Simulation summary

Within HSE06, NiTeSe₂ (R3̄m) is found to have a largest unsigned sphere-projected magnetic moment among nickel sites of 1.16 μB. Within HSE06, CaMgVF6 (P-31c) is found to have a largest unsigned sphere-projected magnetic moment among vanadium sites of 2.28 μB.